Computed values

Calculations on 1L-GeS in the SnS-type phase (at +4% strain along the zigzag axis with the other axis held, uniform polarization reversal at fixed lattice, s is the path length over all atoms) with r2SCAN+rVV10 (remark: not checked against measurements) yield an armchair-direction polar displacement of the metals at reaction coordinate s = 0.21 Å of 0.61 angstrom, an armchair-direction polar displacement of the metals at reaction coordinate s = 0.44 Å of 0.46 angstrom, an armchair-direction polar displacement of the metals at reaction coordinate s = 0.72 Å of 0.26 angstrom, an armchair-direction polar displacement of the metals at reaction coordinate s = 1.21 Å of 0.02 angstrom and an armchair-direction polar displacement of the metals at reaction coordinate s = 1.51 Å of 0.00 angstrom.